{"formula": "Nb2N3", "sg": "Pnma", "case": "(013)-oriented surface", "xc": "r²SCAN", "E_surf [J/m^2]": 1.5}